First-principles data

With r²SCAN, we obtain for Al/Pt-terminated B20 PtAl(100) with a flat, clean surface (cut with its top layer 0.92 Å above the next (Al/Pt) layer, termination variant 1, primitive surface cell) a relaxation of the top interlayer spacing (negative if it contracts) of -21.3 %.
Calculations on Al/Sc-terminated L12 Al3Sc(210) with a flat, clean surface ((1×1) slab) with r²SCAN yield a relaxation of the top interlayer spacing (negative if it contracts) of -21.3 %.
With r²SCAN, we obtain for Al/Ni-terminated Cmmm Ni5Al3(110) with a flat, clean surface (primitive surface cell, with the a axis shorter than b) a relaxation of the top interlayer spacing (negative if it contracts) of -5.1 %.
Calculations on fcc Cu(322) slab with a clean, flat surface ((1×1) slab) with r²SCAN yield a relaxation of the top interlayer spacing (negative if it contracts) of -17.9 %.
Calculations on the clean, flat (100) facet of FeB-structured TiSi with Si termination (cut leaving the top layer 0.57 Å over a (Si) layer, smallest surface repeat unit) with r²SCAN yield a relaxation of the top interlayer spacing (negative if it contracts) of -33.6 %.
With r²SCAN, we obtain for L12 Al3Li(111) with a flat, clean surface (surface area per cell: 111 Å²) a relaxation of the top interlayer spacing (negative if it contracts) of 1.3 %.
With r²SCAN, we obtain for the clean, flat (110) facet of CrB-structured ScSi with Si termination (cut leaving the top layer 0.60 Å over a (Si) layer, smallest surface repeat unit) a relaxation of the top interlayer spacing (negative if it contracts) of -16.3 %.
With r²SCAN, we obtain for fcc Al(111) slab with a clean, flat surface ((1×1) slab) a relaxation of the top interlayer spacing (negative if it contracts) of 0.9 %.
Calculations on Co-terminated fluorite CoSi2(210) with a flat, clean surface ((1×1) slab) with r²SCAN yield a relaxation of the top interlayer spacing (negative if it contracts) of -2.5 %.
Calculations on the clean, flat (111) facet of CsCl-structured NiAl with Ni termination ((1×1) slab) with r²SCAN yield a relaxation of the top interlayer spacing (negative if it contracts) of -38.4 %.
With r²SCAN, we obtain for L10 TiAl(111) with a flat, clean surface ((1×1) slab) a relaxation of the top interlayer spacing (negative if it contracts) of -0.3 %.
With r²SCAN, we obtain for Pd/Si-terminated Fe2P-type Pd2Si(10-10) with a flat, clean surface ((1×1) slab) a relaxation of the top interlayer spacing (negative if it contracts) of -6.7 %.
Calculations on Si-terminated C54 TiSi2(011) with a flat, clean surface (cut with its top layer 0.96 Å above the next (Ti) layer, primitive surface cell, with a the shortest axis and c the longest) with r²SCAN yield a relaxation of the top interlayer spacing (negative if it contracts) of -9.2 %.
With r²SCAN, we obtain for Al-terminated D023 Al3Zr(110) with a flat, clean surface (primitive surface cell) a relaxation of the top interlayer spacing (negative if it contracts) of -19.5 %.
Calculations on Nb-terminated A15 Nb3Al(110) with a flat, clean surface (cut leaving the top layer 0.92 Å over a (Al) layer, smallest surface repeat unit) with r²SCAN yield a relaxation of the top interlayer spacing (negative if it contracts) of -14.9 %.
With r²SCAN, we obtain for Al-terminated Os2Al3-type Os2Al3(001) with a flat, clean surface (cut with its top layer 1.26 Å above the next (Os) layer, primitive surface cell) a relaxation of the top interlayer spacing (negative if it contracts) of -7.3 %.
With r²SCAN, we obtain for L12 Zr3Al(111) with a flat, clean surface ((1×1) slab) a relaxation of the top interlayer spacing (negative if it contracts) of -2.4 %.
Calculations on D022 Al3Ti(112) with a flat, clean surface (surface area per cell: 110 Å²) with r²SCAN yield a relaxation of the top interlayer spacing (negative if it contracts) of -0.1 %.
Calculations on Ni-terminated δ-Ni2Si(001) with a flat, clean surface (cut leaving the top layer 0.64 Å over a (Si) layer, smallest surface repeat unit) with r²SCAN yield a relaxation of the top interlayer spacing (negative if it contracts) of -31.3 %.
With r²SCAN, we obtain for the clean, flat (110) facet of CrB-structured YSi with Si termination (cut leaving the top layer 0.60 Å over a (Si) layer, smallest surface repeat unit) a relaxation of the top interlayer spacing (negative if it contracts) of -14.5 %.
With r²SCAN, we obtain for Al-terminated C15 Al2Ca(111) with a flat, clean surface (cut leaving the top layer 1.73 Å over a (Ca) layer, smallest surface repeat unit) a relaxation of the top interlayer spacing (negative if it contracts) of -10.6 %.
Calculations on the clean, flat (010) facet of CrB-structured HfAl with Hf termination (cut leaving the top layer 1.00 Å over a (Al) layer, smallest surface repeat unit) with r²SCAN yield a relaxation of the top interlayer spacing (negative if it contracts) of -22.9 %.
With r²SCAN, we obtain for Si-terminated B20 CoSi(111) with a flat, clean surface (cut with its top layer 0.24 Å above the next (Co) layer, primitive surface cell) a relaxation of the top interlayer spacing (negative if it contracts) of 146.7 %.
Calculations on Al/Nb-terminated D022 Al3Nb(001) with a flat, clean surface ((1×1) slab) with r²SCAN yield a relaxation of the top interlayer spacing (negative if it contracts) of 1.3 %.